First-principles data

With OFR2, we obtain for Ti2W2AlC3 (P63mc) an average DOS within approximately ±0.4 eV of the Fermi level of 0.291 states/eV per atom. Calculations on tin substituting for titanium (Sn_Ti) (next to 3 C and 3 N) in Ti2Mo2CN3 (P3m1) (on 1 of 8 sublattice sites) with r2SCAN meta-GGA (remark: doubtful: the cells may differ in a second way, such as a distortion that only some of them made, so their differences needn't come from the stated change) yield an average DOS within approximately ±0.4 eV of the Fermi level of 0.349 states/eV per atom, a spin polarization P close to the Fermi level of -0.93 % and a total magnetic moment per cell of 3.108 μ_B. With r²SCAN+rVV10, we obtain for Ge substituting for N (site 2 of 2) in Mg3N2 (Ia-3) (1 in 16) an energy of substitution of 5.52 eV. With DFT (PBEsol), we obtain for neutral antisite hafnium on the tantalum sublattice (Hf_Ta) (site 2 of 3) in HfTa5C6 (P4/mmm) (48-atom simulation cell) an average DOS within approximately ±0.4 eV of the Fermi level of 0.291 states/eV per atom. Calculations on Zr3TaN2 (010) (Cmcm) (11.0 Å thick film) with HSE06 hybrid DFT (remark: doubtful: it includes the strain energy of another functional's geometry) yield a γ_surf of 2.33 J m-2. Calculations on Mn2Co3Ge (P-3m1) with HSE06 hybrid DFT yield a calculated bandgap energy of 0.00 eV. Calculations on the (100) surface of Na3GaI4 (I4/mmm) (12.8 Å film) with DFT (PBEsol) yield a CBM depth below vacuum of 2.40 eV. With optB88-vdW, we obtain for an isolated sheet of TaWReS6 (Cm) (layer count 1) a calculated bandgap energy of 1.23 eV. With HSE06 hybrid DFT, we obtain for Ga4P3As (P2221) a calculated widest band gap in the vicinity of the Fermi level of 2.104 eV and a calculated occupied-unoccupied gap of 2.104 eV. In experiments on GaP0.75As0.25 (alloy, F-43m), the band gap is 2.12 eV (300 K, indirect, single-crystal epitaxial film, optical measurement). Calculations on a neutral silver-site vacancy (V_Ag) in Ca3PdAg2 (P4/mmm) (24-atom simulation cell) with LAK yield an average DOS within approximately ±0.4 eV of the Fermi level of 0.540 states/eV per atom. Calculations on tin substituting for germanium (Sn_Ge) (5-fold site) in URh2Ge2 (Cmme) (on 1 of 12 sublattice sites) with DFT (PBEsol) (remark: not the ground state) yield an average DOS within approximately ±0.4 eV of the Fermi level of 1.682 states/eV per atom, a spin polarization P close to the Fermi level of 61.88 %, a total magnetic moment per cell of 11.98 μ_B and a max. atomic spin moment ms of 1.982 μ_B. Calculations on a neutral nitrogen-site vacancy (V_N) in a sheet of PdN2O6 (36-atom simulation cell) with PBEsol+SOC (remark: doubtful) yield an ionization potential of 6.75 eV. Calculations on α-uranium trioxide (P-3m1) with HSE06 hybrid DFT yield an a-axis lattice constant of 3.761 angstrom, a lattice constant c of 4.083 angstrom, a calculated density of 9.499 g cm⁻³, an average distance from each atom to its closest neighbor of 2.130 angstrom and a shortest interatomic distance of 2.041 angstrom. Experiment gives UO3 (P-3m1) a = 3.963, c = 4.16 Å (UO3(I), hexagonal, X-ray diffraction) and a density of 8.34 g/cm³ (UO3(I), hexagonal, calculated from X-ray cell, X-ray diffraction). With PET-OMat-S (machine-learned potential), we obtain for AuCoO2 (R-3m) an average volume per atom of 11.2 Å³ per atom. Calculations on Ni6Ga8Al (R-3) with r2SCAN meta-GGA yield an average volume per atom of 13.6 Å³ per atom. Calculations on FeCoNi4 (Pmm2) with MEAM (force field) yield an average volume per atom of 11.2 Å³ per atom. Calculations on a manganese-for-yttrium substitution in Y3ScO6 (R-3, rhombohedral) (16.7% Mn) with DFT-LDA yield a total magnetic moment per cell of 4 μ_B and a max. atomic spin moment ms of 3.092 μ_B. Calculations on a neutral nitrogen-site vacancy (V_N) (site 3 of 3) in ordered W0.875Mo0.125N (P2) (32-atom simulation cell) with r2SCAN meta-GGA yield an average DOS within approximately ±0.4 eV of the Fermi level of 0.446 states/eV per atom. With HSE12, we obtain for CaInAs (110) (P4/nmm) (11.7 Å thick film) an average DOS within approximately ±0.2 eV of the Fermi level of 0.185 states/eV per atom. With r2SCAN meta-GGA, we obtain for a neutral Sb-on-Ga antisite (site 2 of 6) in Ga6AlAsSb6 (R3m) (42-atom cell, from the pure elements) a defect formation enthalpy ΔHf of 2.14 eV. With HSE06 hybrid DFT, we obtain for the neutral tellurium self-interstitial (Te_i) in HgZn5Se3Te3 (P3m1) (36-atom simulation cell) a calculated widest band gap in the vicinity of the Fermi level of 1.404 eV and a calculated occupied-unoccupied gap of 1.404 eV. With HSE06 hybrid DFT, we obtain for zinc selenide (11-20) (R3m) (8.0 Å thick film) a calculated bandgap energy of 3.02 eV. Measurements on bulk ZnSe (F-43m) find a band gap of 2.6 eV (0 K). With optPBE-vdW, we obtain for the (110) surface of ScAg8Zn2 (C2/m) (4.0 Å film) an average DOS within approximately ±0.2 eV of the Fermi level of 0.520 states/eV per atom. With SevenNet-l3i5 (machine-learned potential), we obtain for NbIr5Ga4 (P4/mmm) a formation energy of -0.44 eV/atom.